Crystal & Symmetry & lab value & Functional & Bulk modulus [GPa] \\
\hline
fcc Ca & Fm-3m & bulk modulus = 17.2 GPa (fcc, 298 K, annealed) & BEEF-vdW & 16 \\
calcite CaCO3 & R-3c & bulk modulus = 76.8 GPa (calcite) & HSEsol & 84 \\